trigonal Cd₃HgS₂Te₂ [P3m1], +2% [0001] uniaxial strain; N12; lowest optical phonon at the zone centre (negative if imaginary) 20.68 cm⁻¹
rhombohedral Mg₂S₃SeZn₂ [R3m]; r2SCAN (remark: doubtful); lattice thermal conductivity along the c axis at 300 K 6.583 W/(m K)
tetragonal HgO₂Rb₂ [I4/mmm], -1% equibiaxial strain in (110); HSE06@PBE; calculated smallest direct gap 3.725 eV
orthorhombic AlBaGeSr [Amm2]; PBEsol; volume 32 Å³ per atom
hexagonal GeMn₃ [P6₃/mmc], -2.25% [0001] uniaxial strain; HISS (remark: doubtful); lowest optical phonon at the zone centre (negative if imaginary) 81.51 cm⁻¹
cubic AgCu₄Zr [F4̄3m]; HISS; density of states within about 0.2 eV of the Fermi level 0.390 states/eV per atom
rhombohedral Al₄As₄CdS [R3m]; r2SCAN0; calculated smallest direct gap 3.362 eV
orthorhombic AuNb [Pmma]; PBEsol; bulk modulus 203 GPa
monoclinic Ba₂O₇Ta₂ [C2/m]; HSE03+SOC; calculated band gap 5.6 eV
monoclinic CaMgO₆SrTe [Cm]; SevenNet-0+D3(BJ) (machine-learned potential); volume 12 Å³ per atom
orthorhombic Pt₂Ru [Cmcm]; r2SCAN; electron-phonon coupling constant λ 0.711; electrons' mean free path at 300 K 2.618 nm
MgCdO2 [Pmmn]; optB88-vdW; volume 12 Å³ per atom